Computed values

r2SCAN+rVV10 predicts that the reaction Ta-O + H2O → Ta-OH + H-O of one molecule with one Ta-O bond in Ta₂O₅ with an amorphous structure (at one 1.81 Å bond picked as typical, with the attacked Ta bonded to 5 O, and the leaving O to 2 Ta at an angle of 141° to the bond, at the transition state) (remark: a learned potential made the glass; the attacked bond doesn't fully break) has a Bader charge of the attacked Ta of 2.96 e, a Bader charge of the leaving O of -1.23 e, a Bader charge of the molecule's O of -1.28 e and a Bader charge of the transferred H of 0.62 e.
a mean-field microkinetic model on r2SCAN+rVV10//rev-vdW-DF2 (worse than guessing on published processes) predicts that IrSi thermal ALD (Ir(acac)3 → SiH₃N(CH₃)₂) on IrSi(011) (Si-terminated, b < a < c) (doses: 10 Pa for 2 s then 100 Pa for 10 s, with 5 s purges, acac: acetylacetonate) (remark: this model missed its lab check; growth from the precursor alone may be false; the model has no sink for the precursor's carbon, so any that stays limits growth; no growth of IrSi, with solid SiO2 favoured; that may be false, as this functional puts deposition too far uphill; not yet steady) has a net Ir growth per cycle (100 °C) of 0.00 atoms/nm² and a net Si growth per cycle (100 °C) of 0.00 atoms/nm².
rev-vdW-DF2 gives H₂O* + I* → HI* + OH* on the Si-terminated (101̄1) surface of hexagonal MoSi₂ a O-H distance in the transition state (breaking bond) of 1.32 Å, a H-I distance in the transition state (forming bond) of 1.85 Å, a magnitude of the transition state's imaginary frequency (rigid slab) of 650 cm-1, a net Bader charge on the adsorbate in the transition state of -0.64 e and a zero-point correction to the forward barrier of -0.16 eV.
RPBE//rev-vdW-DF2 predicts that the reaction Co(EtCp)* + H* → Co* + EtCpH* on Si-terminated CoSi2(111) (EtCpH: 1-ethylcyclopentadiene) (remark: the saddle is only one stage's, and another may be higher; DFT didn't follow the whole path; the saddle is mainly another motion than the bond's breaking) has an activation barrier from the separately adsorbed reactants of 1.71 eV.
ωB97M-V/SMD//B3LYP-D4 predicts that the aqueous cleavage of the Si-Si bond of Si(SiH3)(PH2)(OH)-SiH3 (a cluster model of silicon with phosphorus) by OH⁻ (3 further explicit waters, etchant at 1 mol/L, associative path) (remark: this method missed its lab check) has an electronic energy of the reactant complex relative to the separated reactants of -81.2 kJ/mol, an electronic energy of the first transition state relative to the separated reactants (Si-O forms) of -37.8 kJ/mol, an electronic energy of the first intermediate relative to the separated reactants (adduct) of -73.3 kJ/mol, an electronic energy of the second transition state relative to the separated reactants (Si-Si breaks) of -55.6 kJ/mol, an electronic energy of the second intermediate relative to the separated reactants (with the bond broken and a new group on the center) of -74.2 kJ/mol and an electronic energy of the third transition state relative to the separated reactants (H transfer) of -60.1 kJ/mol.
rev-vdW-DF2 predicts that the surface reaction cyclo[CCH(O)CH₂CH₂CCHCH₂CH₂](ads) → cyclo[CCH(O)CH₂CH₂CCHCH₂CH](ads) + H(ads) on Ru(0001) (remark: not checked against measurements) has a reaction energy (each species adsorbed separately) of -0.30 eV.
harmonic transition-state theory on RPBE//rev-vdW-DF2 predicts that CHOH* → HCO* + H* on the Si-terminated tetragonal WSi₂(112) surface has a log10 of the backward rate constant in s⁻¹ (300 °C, per site at unit coverages) of 3.1.
r2SCAN+rVV10 predicts that the etch step *Cu + *F → CuF(g) (the Cu is an adatom, and takes F from the terrace) on Cu(111) with a terrace F density of 1.1 per nm² (0.88 nm² cell) has a zero-point correction to the activation barrier of -0.02 eV and a zero-point correction to the reaction energy (to the separated products) of -0.03 eV.
DD-PBE0 predicts that an interstitial water molecule (undissociated or as an OH pair) in a-In₂O₃ (at a site beside a void where it rests at charge 0 as two hydroxyls, with O bonded to In at 2.20 Å, In at 2.23 Å, and O bonded to In at 2.20 Å, In at 2.35 Å, In at 2.42 Å, Fermi level at the conduction band minimum, against water vapour) (remark: a learned potential made the glass; not checked against measurements, and a related check on crystals missed; without dispersion; one site in one model) has a formation energy (charge 0) of -1.24 eV.
r2SCAN-D4/SMD//B3LYP-D4 predicts that Ge–H bond cleavage by F⁻ in the germanium cluster model GeH(GeH₃)(OH)–H in aqueous solution (3 further explicit waters, etchant at 1 mol/L, associative path) (remark: this method missed its lab check; the change with temperature is unreliable; rough, as its top isn't a saddle; ωB97M-V's barriers for Ge and SiGe are far above those from measured etch rates) has a log10 of the Eyring rate per bond in s⁻¹ (80 °C, 1 mol/L of etchant) of -8.8.
DFT-r2SCAN gives the germanium vacancy paired with an interstitial hydrogen atom in rutile GeO₂ (charge -3, atom: O with 2 Ge at 1.76 Å, 2.0 Å from the defect) a Bader charge of O (ground state) of -1.27 e and a change in the Bader charge of O (from the perfect crystal) of 0.02 e.
RPBE gives SrTiO₃ (space group Pm3̄m) (cubic perovskite structure, in tension along [111], other stresses relaxed) (remark: in r2SCAN the structure is unstable, or nearly so, even before it's strained) a true tensile stress (at 45% tensile strain) of 50.5 GPa, a true tensile stress (at 47.5% tensile strain) of 50.3 GPa, a true tensile stress (at 50% tensile strain) of 50.0 GPa and a true tensile stress (at 52.5% tensile strain) of 49.4 GPa.
RPBE ΔSCF on r2SCAN+rVV10 geometries predicts that an O atom (bonded to C, and to 2 Mo of the surface) of intact adsorbed RuCpEt(CO)2 on adsorbate-free Mo(110) (coverage 0.89 per nm²) (remark: its lab check passed, but had no case like this) has a core-level O 1s binding energy (from the Fermi level, calibrated to one measured line) of 531.41 eV.
HISS predicts that an interstitial silver atom in low quartz (SiO₂) (net spin 1 μB at charge +2 and 0 μB at charge +1) (remark: this method missed its lab check) has a transition level above valence band (+2/+1) of 0.69 eV and a transition level below conduction band (+2/+1) of 8.28 eV.
r2SCAN+rVV10 predicts that the band of the antisymmetric stretch of H bonded to Ge and Si (one mode per cell) at the reacting site after the step Ge2H6(g) → Ge2H5* + H* (at neighbouring atoms of two dimers in one row (bare Si and bare Si)) on clean (2 × 1) Si(001) surface (2.4 nm² cell) (remark: the product may have lower forms) has a harmonic wavenumber of 1583 cm-1 and a harmonic wavenumber with D in place of H of 1122 cm-1.
r2SCAN + Landauer transport gives Si at the Σ3 (111)[1-10] symmetric tilt grain boundary (coherent twin) in fcc Ir (substituting for Ir, 1.3 solute atoms per nm²) (remark: this method missed its lab check on pure metals' clean boundaries; may not be converged) a specific resistance added to the clean boundary's of 0.109 fΩ m², a specific resistance of 0.207 fΩ m², a mean electron reflection probability of 28.1 % and a Landauer conductance per area of 1.360 ×10¹⁵ S/m².